First-principles data

We ran r²SCAN+rVV10 on the reaction Ge2H6(g) → GeH3* + GeH3* (dissociative adsorption; the two halves go to facing atoms of two dimer rows) at whichever two nearby dimer atoms give the lowest path (bare Si and bare Si) on clean Si(001)-(2×1) under +1.5% biaxial strain (surface cell area 2.44 nm²) (remark: not checked against measurements) and found that its E_ads of the unreacted molecule (negative = bound) is -0.51 eV and its best-site reaction energy, separated reactants to product (best of the sites found) is -2.61 eV.

We ran r²SCAN + T-matrix and Boltzmann transport on a zinc substitutional on indium in wurtzite indium nitride (charge -1, defect conc. 1E20 cm-3, w/o free-carrier scattering) (remark: this method missed its lab check on dopants that give free carriers; the defect's scattering is probably a little low) and found that its mean defect-induced phonon scattering rate at 0.5 THz is 0.0058 ns⁻¹, its mean defect-induced phonon scattering rate at 1 THz is 0.10 ns⁻¹, its mean defect-induced phonon scattering rate at 1.5 THz is 0.57 ns⁻¹, its mean defect-induced phonon scattering rate at 2 THz is 2.1 ns⁻¹, its mean defect-induced phonon scattering rate at 3 THz is 25 ns⁻¹ and its mean defect-induced phonon scattering rate at 4 THz is 24 ns⁻¹.

We ran ωB97M-V//ωB97X-D3(BJ) on loss of SH from gas-phase SiH(SH)⁺ to form SiH⁺ (remark: not checked against measurements) and found that its 0 K dissociation energy is 2.77 eV.

We ran r²SCAN on an O atom (bonded to 1 In and 3 Zn; 3.30 Å from the defect) at an O vacancy (charge +2; the missing O was bonded to 1 In, 1 Ga and 2 Zn; nearest metals Zn at 1.9 Å, Ga at 2.0 Å, In at 2.0 Å, Zn at 2.7 Å and Zn at 3.7 Å) in amorphous multicomponent oxide with In, Ga and Zn cations in a mole ratio of 2:1:1 (remark: not checked against measurements; a learned potential made the glass; includes a lasting rearrangement of the glass; without the cell's charged background, about 0.2 eV higher per unit of positive charge; with the core hole its sign may differ) and found that its initial-state O 1s core-level shift (CLS) from the mean O binding energy in the defect-free film is 0.24 eV and its initial-state O 1s core-level shift (CLS) from the same atom's binding energy in the pristine structure is 0.15 eV.

We ran HISS on near-interface N vacancy in Si3N4/Si(001) (at a depth of 2.3 Å in amorphous Si3N4 from interface 2, 3-fold coordinated by Si) (remark: one site in one model; shallow levels aren't counted; includes a wider rearrangement of the stack; probably a metastable form) and found that its q(EF = E_VBM), Si is 1 e and its thermodynamically stable charge state for EF at the Si CBM is -1 e.

We ran r²SCAN + a Boltzmann size-effect model on β′-AgZn ((001) surface orientation, [100] transport direction, no grain boundaries, purely diffuse surface scattering) (remark: not checked against measurements; its bulk resistivity comes from a calculation that missed its lab check) and found that its 295 K resistivity of a 5 nm-thick film is 13.3 micro-ohm cm, its 295 K resistivity of a 10 nm-thick film is 9.43 micro-ohm cm and its 295 K resistivity of a 20 nm-thick film is 7.36 micro-ohm cm.

We ran r²SCAN on cleavage on the (111) plane of C [Fd-3m] (cut between atomic planes 1.54 Å apart) (remark: on a k-mesh that may miss the band edges) and found that its calculated energy gap Eg with the separation across the cleavage plane rigidly increased by 1.4 Å is 2.10 eV, its calculated energy gap Eg with the separation across the cleavage plane rigidly increased by 1.9 Å is 1.99 eV, its calculated energy gap Eg with the separation across the cleavage plane rigidly increased by 2.6 Å is 1.78 eV and its calculated energy gap Eg with the separation across the cleavage plane rigidly increased by 3.6 Å is 1.74 eV.

When the gas-phase reaction [Ti(OMe)4]2 → 2 Ti(OMe)4 is calculated with a collision-limit estimate on PBE0-D3(BJ) (remark: not checked against measurements), the upper bound on log10(k∞/s⁻¹) at 200 °C is 11.1 and the upper bound on log10(k∞/s⁻¹) at 300 °C is 12.6.

When the second intermediate in the aqueous cleavage of the Si-N bond of Si(NH2)(OH)2-N(SiH3)2 (a cluster model of silicon nitride) by HF with H3O⁺ (3 further explicit waters, etchant at 1 mol/L, its parts already together, associative path; at this point: adduct) is calculated with ωB97M-V/SMD//B3LYP-D4, the Si(central)–N(leaving) Wiberg index is 0.45, the intrinsic atomic orbital (IAO) charge on the Si center is 1.88 e, the net atomic charge of the leaving N from IAO population analysis is -1.09 e and the Wiberg bond order of the new Si–F bond is 0.57.

When NH3* dissociation to NH2* + H* on Si-terminated RhSi(011), a MnP-type structure indexed with b < a < c is calculated with harmonic transition-state theory on RPBE//rev-vdW-DF2, the log₁₀ of the forward rate constant kf (s⁻¹) at 200 °C is 4.7, the log₁₀ of the forward rate constant kf (s⁻¹) at 300 °C is 6.1, the log₁₀ of the forward rate constant kf (s⁻¹) at 400 °C is 7.0, the log10 of the reverse rate coefficient in s⁻¹ per surface site at 300 °C, for unit coverages of the reacting species is 4.4 and the log10 γ at 300 °C, γ = reaction probability per gas-surface collision is -3.8.

When interstitial oxygen just below the silicon-terminated (111) surface of CoSi2 (least tightly bound of 5 adsorbed O per cell (10.1 per nm²), incorporated at its most favorable site up to 2.58 Å into the slab, with the others kept on the surface) is calculated with r²SCAN+rVV10 on rescaled rev-vdW-DF2 geometries (remark: the same calculation in rev-vdW-DF2 missed its lab check on pure metals; the thin clean slab is slightly more stable with its upper planes slid; the layer reconstructs the surface, and other reconstructions may be lower; metastable, as a structure with a displaced host atom lies over 1 eV lower; reference state: metastable, as a structure with a displaced host atom lies lower), the ΔE relative to on-surface O is 0.94 eV.

When gaseous CrBr3⁺ (triplet, cation of: chromium tribromide) is calculated with B2GP-PLYP-D3(BJ)//ωB97X-D3(BJ) (remark: a ground state's spin is unsure), the relative electronic energy of the quintet state (triplet = 0) is 0.04 eV.

We ran CCSD(T)//PBE0-D3(BJ) on the gas-phase reaction SnH3(NHtBu) → SnH2 + tBuNH2 (remark: not checked against measurements) and found that its heat of reaction at 298 K (ΔH, negative if exothermic) is 66.5 kJ/mol.

When missing O atom near the interface of amorphous HfO2 with amorphous In3GaZn2O8 (at a depth of 3.4 Å in amorphous HfO2 from interface 1, 3-fold coordinated by Hf) is calculated with HSE06 (remark: one site in one model), the total spin moment in charge state 0 is 0.00 Bohr magnetons and the minimum hafnium–hafnium separation across the vacancy in the 0 charge state is 3.17 Å.

When an O atom (neighbours Zn at 1.95 Å (which has 4 O), Zn at 2.04 Å (4 O), In at 2.13 Å (5 O), In at 2.38 Å (6 O); 2.61 Å from the defect) at interstitial H (charge 0; as H on metal; nearest metals Zn at 1.7 Å, In at 1.9 Å, Ga at 2.8 Å, Zn at 2.8 Å and In at 2.9 Å) in InGaZnO4 in the amorphous state is calculated with HSE06 on r²SCAN geometries (remark: a learned potential made the glass; the structure isn't a minimum in HSE06; this form is never the stable one in HSE06), the isotropic hyperfine interaction constant of the ¹⁷O nucleus is -10.9 MHz, the ¹⁷O hyperfine principal value (smallest in magnitude) is 1.3 MHz, the principal value of A(¹⁷O) with the second-largest magnitude is 1.4 MHz and the ¹⁷O hyperfine principal value (largest in magnitude) is -35.4 MHz.

We ran PBEsol + Boltzmann transport with a constant mean free path on CoTe2 (cobalt ditelluride) [P-3m1, No. 164] (after r2SCAN structural relaxation) (remark: not checked against measurements; without dispersion, so weakly bound layers or chains may lie too far apart) and found that its transverse orbital magnetoresistance Δρ/ρ at Bλ = 100 T nm (averaged over three axes) is 0.40 %, its transverse orbital magnetoresistance Δρ/ρ at Bλ = 1000 T nm (averaged over three axes) is 16 %, its orbital contribution to the longitudinal magnetoresistance at Bλ = 100 T nm, averaged over x, y and z is 0.30 % and its orbital contribution to the longitudinal magnetoresistance at Bλ = 1000 T nm, averaged over x, y and z is 14 %.

When Co migration by the vacancy mechanism in TiB2 [P6/mmm] (on Ti's site, paired with a vacancy of Ti) is calculated with optB86b-vdW on r²SCAN geometries (remark: not checked against measurements; activation energies built on it missed their lab check), the migration barrier within the (001) plane is 4.99 eV, the upper bound on the 3D migration barrier is 8.60 eV and the energy of the highest solute–vacancy exchange transition state above the lowest-energy solute–vacancy pair is 2.41 eV.

When an N atom (bonded to 2 C, and to Hf of the surface) of intact adsorbed pyridine on clean monoclinic HfO2(-111) surface (adsorption density 0.76 nm⁻²) is calculated with r²SCAN on r²SCAN+rVV10 geometries, the atoms-in-molecules (AIM) charge on N in the ground state is -1.37 e, the q_Bader(N) with the core hole (hole charge included) is -1.22 e and the gain in QTAIM electron population of the adsorbate due to the core hole (exaggerates the charge transfer) is 0.18.

We ran r²SCAN+rVV10 on a 4-atom molybdenum cluster supported on monolayer HfS2 in the 1T phase (most stable three-dimensional or standing geometry) and found that its shortest Mo-Mo bond length in the cluster is 2.39 Å, its distance to the nearest surface S atom is 2.34 Å, its Bader charge transfer from the cluster to the support (positive when the cluster loses electrons) is 1.75 e, its net spin magnetisation of the cluster by Hirshfeld partitioning is 1.0 Bohr magnetons and its adhesion energy relative to the free cluster frozen in its supported geometry (positive = bound) is 8.29 eV.

When wurtzite ZnO with 50% Be on the cation sublattice (zero pressure, one Zn24Be24O48 SQS, single-domain state) is calculated with r²SCAN+rVV10 (remark: this method missed its lab check), the piezoelectric coefficient d31 is -2.6 pm/V and the piezoelectric coefficient d15 is -4.4 pm/V.

When the aqueous cleavage of the Si-N bond of Si(NH2)2(OH)-N(SiH3)2 (a cluster model of silicon nitride) by OH⁻ (3 further explicit waters, etchant at 1 mol/L, associative path) is calculated with ωB97M-V/C-PCM//B3LYP-D4 (remark: this method missed its lab check; the change with temperature is unreliable; ωB97M-V's Si-N barriers are far below those from measured etch rates), the per-bond log10 TST rate (rate in s⁻¹) for 1 M etchant at T = 80 °C is 2.8.

When the reaction [C2H5O]* + Ru(dmbd)(CO)3 → [C2H5O]Ru(dmbd)(CO)2* + CO (Ru(dmbd)(CO)3 = tricarbonyl(2,3-dimethylbutadiene)ruthenium) at a full inhibitor layer of ethanol (bound by EtOH → C2H5O* + ½ H2; 6.7 per nm²) on clean TiN(100) surface (surface cell area 1.78 nm², p = 10 Pa) is calculated with transition-state theory on optB88-vdW//r²SCAN+rVV10 (remark: not checked against measurements; from a constrained structure, not a true saddle; with estimated vibrations), the log10 k_fwd (k_fwd in s⁻¹, adsorbed reactant) at 250 °C is -42.4.

We ran HSE06 on a zirconium substitutional on silicon next to hydrogen at an interstitial site in quartz (silica) [P3221, No. 154] (charge 0, spin 1/2, about C1 symmetry, nucleus: O with 2 Si at 1.61 to 1.62 Å, 3.47 Å from the atom with the most spin) (remark: this charge is never the stable one) and found that its smallest-magnitude principal value of the ¹⁷O hyperfine tensor is -45.3 MHz, its principal component of A(¹⁷O) with the second-largest magnitude is -45.4 MHz, its largest-magnitude principal value of the ¹⁷O hyperfine tensor is -51.6 MHz and its core spin-polarisation contribution to A_iso(¹⁷O) is 0.58 MHz.

We ran a collision-limit estimate on ωB97M-V//PBE0-D3(BJ) on the gas-phase reaction Sn(NEtMe)4 → Sn(NEtMe)3 + NEtMe (remark: not checked against measurements) and found that its upper bound on log10(k∞/s⁻¹) at 200 °C is -6.3, its upper bound on log10(k∞/s⁻¹) at 300 °C is -1.6 and its upper bound on log10(k∞/s⁻¹) at 400 °C is 1.7.

We ran r²SCAN+rVV10//rev-vdW-DF2 on AlH(CH3)2F adsorbed on Al-terminated γ-TiAl(110) (remark: the same calculation in rev-vdW-DF2 missed its lab check; some starts fell apart, so it may be short-lived; the slab's lower magnetic state isn't used) and found that its reaction energy to form it from solid aluminum and gaseous CH4, HF and H2 is -1.59 eV.

When Mo(CO)6 adsorbed on a full inhibitor layer of methanethiol (bound by MeSH + OH* → CH3S* + H2O; 4.5 per nm²), less one molecule per cell, on OH-terminated amorphous Al2O3 (7.2 OH nm⁻²) (1.11 nm² surface unit cell) is calculated with transition-state theory on optB88-vdW//r²SCAN+rVV10 (remark: not checked against measurements; one patch of a glass that a learned potential made; the slab has a lower form; with estimated vibrations), the activation energy of non-dissociative desorption at 250 °C (Arrhenius) is 0.73 eV, the decadic logarithm of the molecular desorption rate constant in s⁻¹ at 150 °C is 7.7, the decadic logarithm of the molecular desorption rate constant in s⁻¹ at 250 °C is 9.4 and the decadic logarithm of the molecular desorption rate constant in s⁻¹ at 350 °C is 10.5.

We ran HSE06 on missing O atom near the interface of amorphous HfO2 with amorphous In2O3 (layer: amorphous In2O3, distance from interface 1: 1.3 Å, bonded atoms: 1 Hf + 3 In) (remark: one site in one model; shallow levels aren't counted; a nearby site is lower; a lower state of another sort isn't counted; a lower structure may be missing) and found that its stable charge state q for any EF in the a-In2O3 gap is 2 e.

We ran r²SCAN-D4//PBE0-D3(BJ) on gaseous CrF3 and found that its quartet-to-broken-symmetry-doublet energy difference is 51.7 kJ/mol.

When N on O's site next to interstitial H in bixbyite In2O3 [Ia-3] (charge +1, spin 1/2, about C1 symmetry, nucleus: O with 4 In at 2.15 to 2.23 Å, 2.82 Å from the atom with the most spin) is calculated with DD-PBE0 on HSE06 geometries (remark: this charge is never the stable one), the ¹⁷O hyperfine coupling (Axx + Ayy + Azz)/3 is -12.4 MHz, the axial component of the ¹⁷O hyperfine tensor, (A∥ − A_iso)/2 is -7.71 MHz, the e²qQ/h for ¹⁷O is 1.03 MHz and the N↑ − N↓ in the atom's Voronoi cell is 0.043 electrons.

When the C2H4* → 2 CH2* step on a slab of RuSi(110) (CsCl prototype) terminated by Ru/Si is calculated with harmonic transition-state theory on rev-vdW-DF2 (remark: this method missed its lab check on barriers), the log₁₀ of the forward rate constant kf (s⁻¹) at 200 °C is -7.9, the log₁₀ of the forward rate constant kf (s⁻¹) at 300 °C is -4.3, the log₁₀ of the forward rate constant kf (s⁻¹) at 400 °C is -1.7, the log10 of the reverse rate coefficient in s⁻¹ per surface site at 300 °C, for unit coverages of the reacting species is 5.1 and the log10 γ at 300 °C, γ = reaction probability per gas-surface collision is -12.6.

When the GeH3⁻ + BCl2 fragmentation channel in DEA to gaseous B(GeH3)Cl2 is calculated with r²SCAN-D4//ωB97X-D3(BJ) (remark: not checked against measurements), the 0 K thermochemical threshold energy is 1.63 eV.

When a Ru atom (bonded to 7 C) of intact adsorbed tricarbonyl(2,3-dimethylbutadiene)ruthenium on Mo(110), with half a layer of O in threefold hollows (2×1) (coverage 0.89 per nm²) is calculated with r²SCAN+rVV10 (remark: at best metastable, as a reacted form is lower), the smallest bonded Ru–C distance is 1.86 Å, the Ru-C bond length (max) is 2.32 Å and the vertical distance above the highest heavy atom of the adsorbate-free surface is 1.7 Å.